compound & case & method & remark & result \\
\hline
Ge(001)-(2×1):H surface, apart from the reacting sites & reaction B2H6(g) → BH3* + BH3(g) (dissociative adsorption; one BH3 stays on the B atom) at the two atoms of one dimer (bare Ge and bare B), surface cell area 2.56 nm² & RPBE//r2SCAN+rVV10 & r2SCAN+rVV10 missed its lab check on barriers; a higher saddle may lie on the way; no saddle was found & Ea from the start of the path 0.33 eV \\
α-cristobalite SiO2(101) with 4.9 single silanols per nm² & reaction O-WCl4* + H2O2 → O-WCl3(OOH)* + HCl (co-reactant's ligand exchange; following O-H* + WCl5 → O-WCl4* + HCl; the grafted W is bonded to one O and one OH of the surface), 1.63 nm² cell & rev-vdW-DF2//r2SCAN+rVV10 & r2SCAN+rVV10 missed its lab check on barriers; a lower path may exist; the saddle may be that of another motion & Ea (relative to the adsorbed state) 0.95 eV; saddle-point energy relative to the separated reactants -0.23 eV; reverse barrier height with respect to an intermediate 0.22 eV; overall energy barrier including desorption (largest rise from any state to a later one) 1.05 eV \\
amorphous-phase GeSe & reaction Ge-Se + CH3OH → Ge-OCH3 + H-Se of one molecule with one Ge-Se bond, at one 2.58 Å bond picked as typical, with the attacked Ge bonded to 2 Se and 1 Ge, and the leaving Se to 3 Ge at angles of 92° and 93° to the bond & PBE0-D3(BJ) on r2SCAN+rVV10 geometries & barely checked against measurements; a learned potential made the glass; other bonds change too; probably about 0.2 eV too low, to judge by coupled cluster on molecules & barrier height from the molecule's lowest-energy configuration adjacent to the bond 2.03 eV \\
β-Si3N4(0001) slab with 6.0 OH and 6.0 NH surface sites per nm² & reaction O-H* + InMe3 → O-InMe2* + CH4 (first ligand exchange), 1.50 nm² surface cell & r2SCAN+rVV10 & this method missed its lab check on barriers & forward barrier from the adsorbed state 0.60 eV; relative energy of the TS (separated reactants = 0) -0.21 eV; reverse activation energy relative to the adsorbed products 1.54 eV; overall energy barrier including desorption (largest rise from any state to a subsequent one) 0.60 eV \\